Ga4Al4N7As (space group Cm), Hg replacing Al (site 3 of 4), dopant: Hg, 12.5% by MS-B86bl → N(E) within ~0.4 eV of E_F 0.028 states/eV per atom
MgZr2As2 (space group P4/mbm), Ti replacing Zr, substituted fraction x = 1/12 by r²SCAN+SOC → N(E) within ~0.4 eV of E_F 0.466 states/eV per atom
Y2PdGa7 (space group P-4m2) by TM → N(E) within ~0.4 eV of E_F 0.313 states/eV per atom
Hf2ZrTiN4 (space group P4/mmm), O replacing N (next to 4 Hf and 2 Zr), substituted fraction x = 1/16 by r2SCAN → N(E) within ~0.4 eV of E_F 0.380 states/eV per atom
PdNi4Cu3 (space group P2/c), Pt replacing Pd, substituted fraction x = 1/4 by PBEsol → N(E) within ~0.4 eV of E_F 1.234 states/eV per atom, total spin magnetic moment of the cell 7.649 μ_B, largest single-site spin moment (m_max) 0.485 μ_B
Zr3W3Al2C4 (space group P3m1) by PBEsol → N(E) within ~0.4 eV of E_F 0.421 states/eV per atom
Ca3PtZn3 (space group P-1), Ag replacing Pt, substituted fraction x = 1/4 by vdW-DF2 → N(E) within ~0.4 eV of E_F 0.645 states/eV per atom
Ba2Au4AgSi3 (space group P-4m2) by PBEsol → N(E) within ~0.4 eV of E_F 0.410 states/eV per atom
ScCu2Al3 (space group P6/mmm), neutral antisite Sc on the Cu sublattice, 36 atoms per supercell by r2SCAN → N(E) within ~0.4 eV of E_F 0.378 states/eV per atom
In2Te (space group P-3m1) by LDA (remark: doubtful) → N(E) within ~0.4 eV of E_F 0.285 states/eV per atom
SrPt2GaAl (space group I-4m2), Ir replacing Pt, substituted fraction x = 1/10 by r2SCAN → N(E) within ~0.4 eV of E_F 0.440 states/eV per atom
NiCuS4, P replacing S (site 2 of 2) in a sheet, substituted fraction x = 1/24 by HSE12 → N(E) within ~0.4 eV of E_F 0.225 states/eV per atom
Sr4TaTi3O12 (space group Im-3m), neutral B interstitial, 40-atom cell by HISS → N(E) within ~0.4 eV of E_F 0.191 states/eV per atom
HfRhAs (space group Pnma), Ga substituting for As, 1 in 8 by TM → N(E) within ~0.4 eV of E_F 0.420 states/eV per atom
HfZr3O (space group R-3m), F replacing O, substituted fraction x = 1/7 by HSE06 → N(E) within ~0.4 eV of E_F 0.575 states/eV per atom
Pt4CuAl7 (space group R3m), neutral antisite Cu on the Al sublattice (site 1 of 7), 48 atoms per supercell by BEEF-vdW → N(E) within ~0.4 eV of E_F 0.389 states/eV per atom
Ti2AlC MAX phase (space group P63/mmc), Ge substituting for C, 1 in 8 by vdW-DF-cx → N(E) within ~0.4 eV of E_F 0.444 states/eV per atom
Cu5Al4 (space group I4/mmm), Ni replacing Cu (next to 4 Al and 8 Cu), substituted fraction x = 1/15 by r²SCAN+rVV10 → N(E) within ~0.4 eV of E_F 0.248 states/eV per atom
Ta11Ru (space group C2/m) by r2SCAN → N(E) within ~0.4 eV of E_F 1.007 states/eV per atom
2H-NbS2 (space group P63/mmc), Y replacing Nb, substituted fraction x = 1/8 by TPSS (remark: doubtful: the cells may differ in a second way, such as a distortion that only some of them made, so their differences needn't come from the stated change) → N(E) within ~0.4 eV of E_F 0.586 states/eV per atom
Ti2MnIr2CoAl2 (space group P-4m2), Fe substituting for Mn, 1 in 4 by PBEsol → N(E) within ~0.4 eV of E_F 0.384 states/eV per atom, spin polarization near E_F 24.34 %, total spin magnetic moment of the cell 1.114 μ_B, largest single-site spin moment (m_max) 0.471 μ_B
Ca10PbSb5 (space group Amm2), far pair by LDA → N(E) within ~0.4 eV of E_F 0.325 states/eV per atom
L12 FeNi3 (space group Pm-3m) by LDA → N(E) within ~0.4 eV of E_F 0.821 states/eV per atom, spin polarization near E_F -60.77 %, largest single-site spin moment (m_max) 2.979 μ_B; vs experimental value: ordered moment = 2.97 μB (Cu3Au type, for Fe, ordered, neutron diffraction)
Ba2AgZn4Ge3 (space group P-4m2), neutral Ag vacancy, 40 atoms per supercell by r²SCAN+SOC → N(E) within ~0.4 eV of E_F 0.279 states/eV per atom